First-principles data

formula & case & theory & remark & quadrupole coupling C_Q of ¹¹⁵In [MHz] & field-gradient asymmetry η \\
\hline
reduced-density amorphous InGaZnO$_4$ (ρ = 4.75 g cm⁻³) & In atom (with a share of the trapped electrons; neighbours O at 2.08, 2.17, 2.27 and 2.54 Å; nearest metal Ga at 2.61 Å; 1.46 Å from the defect) at an O vacancy (charge 0; the missing O was bonded to 2 In and 1 Ga; nearest metals In at 1.5 Å, Ga at 1.9 Å, Zn at 3.0 Å, In at 3.1 Å and Ga at 3.4 Å) & HSE06 on r²SCAN geometries & such values missed their lab check, which had only other elements; a learned potential made the glass; includes a lasting rearrangement of the glass; the sign means little, as η is near 1 & -369 & 0.94 \\